Computed values

(010)-oriented orthorhombic TaW2 surface (space group Fmmm), film thickness 11.5 Å by PET-OMat-S (machine-learned potential) => specific surface energy 2.94 J m-2
(110)-oriented monoclinic Na3Pb2 surface (space group C2/m), film thickness 5.1 Å by PET-OMat-S (machine-learned potential) => specific surface energy 0.25 J m-2